Calculated properties

Ga₈Ir₃Tb₃ (Immm, orthorhombic) / DFT-r2SCAN / d_NN(Ga–Ga): 2.54 Å / shortest Ir–Ga distance: 2.54 Å / shortest Tb–Ir distance: 2.96 Å / shortest Tb–Ga distance: 3.02 Å
AgS₂Sb (Fdd2, orthorhombic) / DFT-r2SCAN / electron effective mass m*: 0.43 m₀
CaO₂Sr (R3̄m, rhombohedral) / r²SCAN shifted to the HSE06 gap / direct-transition absorption onset at α = 1 × 10⁴ cm⁻¹: 5.19 eV / calculated absorption onset energy minus bandgap: 0.26 eV / direct-transition absorption onset at α = 10 × 10⁴ cm⁻¹: 5.41 eV / optical absorption coefficient for vertical transitions at a wavelength of 589 nm: 0.00 per μm / ideal solar cell efficiency η (thickness L = 0.5 μm, direct absorption): 0.0 %
TaCoRuSn (F-43m) / DFT-r2SCAN / mean Ta Bader volume: 14.1 Å3 / mean Co Bader volume: 12.7 Å3 / mean Ru Bader volume: 18.4 Å3 / mean Sn Bader volume: 16.6 Å3
BiF₆Na (R3̄, rhombohedral) / DFT-r2SCAN / bulk modulus: 11 GPa
Ca₂CuO₆Ru (C2, monoclinic) / r²SCAN+U / site-projected magnetic moment of Cu: -0.86 μB / site-projected magnetic moment of Ru: 1.34 μB
Ge₄Ir₂Y₃ (C2/m, monoclinic) / DFT-r2SCAN / volume-normalised absorption cross-section of a small spherical particle in water over 400–700 nm: 14 μm²/μm³ / volume-normalised absorption cross-section of a small spherical particle in water over 700–1350 nm: 5.6 μm²/μm³
F₈FrNp₂ (C2/m, monoclinic) / DFT-r2SCAN / shortest Np–F distance: 2.33 Å / shortest Fr–F distance: 3.05 Å